Au2FeMn3C2 [Pm, No. 6] by r²SCAN → E_f -0.1 eV per atom
SiSbH [R3m, No. 160] by RPA@r²SCAN → E_f 0.2 eV per atom
Co4NiTa [F-43m, No. 216] by r²SCAN+rVV10 → E_f 0.0 eV per atom
SnSc2PbO6 [R3, No. 146] by HSE (remark: doubtful: it includes the strain energy of another functional's geometry) → E_f -2.5 eV per atom
HfTa2N [P4/nmm] by r²SCAN → E_f -0.9 eV per atom
ordered InGaTe2.5Se0.5 [Cm, No. 8] by HSE06+D3(BJ) → E_f -0.4 eV per atom
AlInPdBa [R3m, No. 160] by rMS-RPBEl → E_f -0.5 eV per atom
Ga2PdCuTi2 [P-6m2, No. 187] by TM → E_f -0.5 eV per atom
VW2Si2Ge [Cmmm, No. 65] by r²SCAN → E_f 0.2 eV per atom
In3AlN2As2 [Cm] by LDA → E_f -0.2 eV per atom
ordered BeZnTe0.5S1.5 [Cm, No. 8] by optPBE-vdW → E_f -0.9 eV per atom
ordered In0.5GaAl0.5NAs [Cm, No. 8] by SevenNet-0 (machine-learned potential) (remark: doubtful: it relaxed to a cell whose proportions differ from the given one's by over 8%) → E_f -0.2 eV per atom
PbCr5 [Cmmm, No. 65] by MACE-MPA-0 (machine-learned potential) → E_f 0.5 eV per atom
ordered SbSeI0.75Cl0.25 [Cm, No. 8] by HSE06+D3(BJ) → E_f -0.5 eV per atom
IrRh3 [P4/mmm] by SCAN+rVV10 (remark: doubtful: it includes the strain energy of another functional's geometry) → E_f 0.0 eV per atom
Ag2SrSe2 [R-3m, No. 166] by GGA-PBEsol → E_f -0.8 eV per atom